Computed values

When orthorhombic CdS (Imm2) (with -1% equibiaxial strain applied parallel to (110)) is calculated with WC, the calculated widest gap near the Fermi level is 0.939 eV and the calculated gap between filled and empty levels is 0.939 eV. Measurements on unstrained CdS (hexagonal) find a band gap of 2.5 eV (direct, bulk).
We ran PET-MAD-S 1.6 (machine-learned potential) on In2CS (R3m) and found that its volume is 21 Å³/atom.
When a tetragonal NaLaTi2O6(100) slab (I-42m) (t_film = 10.9 Å) is calculated with PET-MAD-S 1.6 (machine-learned potential), the surface energy is 1.1 J/m2.
We ran LDA on an orthorhombic Ge3Si2C(100) slab (Imm2) (t_film = 9.1 Å) and found that its surface energy is 1.3 J/m2.
We ran SevenNet-l3i5 (machine-learned potential) on Mo replacing Ta in rhombohedral TaVC2 (R-3m) (1/7 substitution) and found that its substitution energy is 1.4 eV.
We ran r²SCAN on a hexagonal MnPdGe(10-10) slab (P-62m) (t_film = 4.1 Å) and found that its density of states within about 0.2 eV of the Fermi level is 0.406 states/eV per atom, its spin polarisation near the Fermi level is -6.08 % and its largest spin moment on one atom is 4.055 μB.
When monoclinic Co2GaAs (P21) is calculated with GGA-PBE, the shortest distance between two atoms is 2.313 Å.
When a neutral Se vacancy (site 1 of 2) in trigonal InGa3Se2S2 (P3m1) (calculated in a cell of 32 atoms) is calculated with PBE+D3(BJ), the mean outward shift of the defect site's first shell of neighbours is -0.205 Å and the largest shift of a host atom is 0.211 Å.